First-principles data

- NiHg3 (space group Cmmm): r²SCAN magnetic moment per atom 0.00 μB per atom
- GePSe (space group Pnna): r²SCAN+rVV10 magnetic moment per atom 0.00 μB per atom
- MgZnSnO4 (space group P4122): HSE magnetic moment per atom 0.00 μB per atom
- Gd3O(CO3)3(OH) (space group R3): HSE (remark: the magnetic order is undecided) magnetic moment per atom 0.39 μB per atom
- BaHfN2 (space group P4/nmm): r²SCAN+rVV10 magnetic moment per atom 0.00 μB per atom
- La3CrRu9Rh2As36 (space group P-3): r²SCAN (remark: the magnetic order is undecided) magnetic moment per atom 0.06 μB per atom
- Ge2TeSe (space group Pmc21): r²SCAN+rVV10 magnetic moment per atom 0.00 μB per atom
- In8Ga24BiP31 (space group R3m): HSEsol magnetic moment per atom 0.00 μB per atom
- Bi2NiO6 (space group P321): r²SCAN+U magnetic moment per atom 0.00 μB per atom
- SrMg5Zn12N12 (space group P-31m): HSEsol magnetic moment per atom 0.00 μB per atom
- Sc2AsP (space group R-3m): GGA-PBEsol magnetic moment per atom 0.00 μB per atom
- Fe5CoAl6 (space group P2/m): r²SCAN (remark: the magnetic order is undecided) magnetic moment per atom 0.00 μB per atom
- Ba2Cu3O5 (space group Cmmm): r²SCAN+U magnetic moment per atom 0.00 μB per atom
- Ta3AlN (space group Cmcm): r²SCAN magnetic moment per atom 0.00 μB per atom
- Mg7Be16N15 (space group C2/m): r²SCAN magnetic moment per atom 0.00 μB per atom
- ThMg26B54 (space group P6/mmm): r²SCAN magnetic moment per atom 0.00 μB per atom
- HgZn6O7 (space group R3): r²SCAN+rVV10 magnetic moment per atom 0.00 μB per atom
- HfGeTe (space group P4/nmm): r²SCAN magnetic moment per atom 0.00 μB per atom
- Li3SiS (space group R-3m): r²SCAN magnetic moment per atom 0.00 μB per atom
- Hf3TiN (space group C2/m): r²SCAN magnetic moment per atom 0.00 μB per atom
- Rh5Si4 (space group P21/m): r²SCAN magnetic moment per atom 0.00 μB per atom
- RuSn (space group P213): r²SCANh magnetic moment per atom 0.00 μB per atom
- IrPt3Sn4 (space group P-3m1): r²SCAN magnetic moment per atom 0.00 μB per atom
- ZnMnN2 (space group P3m1): r²SCAN magnetic moment per atom 0.00 μB per atom
- Y2Os3Si5 (space group P4/mnc): r²SCAN magnetic moment per atom 0.00 μB per atom
- TiZnSb2 (space group I-42d): HSE06+D3 magnetic moment per atom 0.00 μB per atom
- LaPtGa2 (space group Cmcm): r²SCAN magnetic moment per atom 0.00 μB per atom
- YZr3ON3 (space group Pm-3m): r²SCAN magnetic moment per atom 0.00 μB per atom
- Ta8Nb8PbSe7 (space group P4mm): r²SCAN+rVV10 magnetic moment per atom 0.00 μB per atom
- GeSi (space group P-6m2): r²SCAN magnetic moment per atom 0.00 μB per atom
- gamma-Na2MoO4: r²SCAN magnetic moment per atom 0.00 μB per atom
- V2C (space group P-3m1): GGA-PBEsol magnetic moment per atom 0.00 μB per atom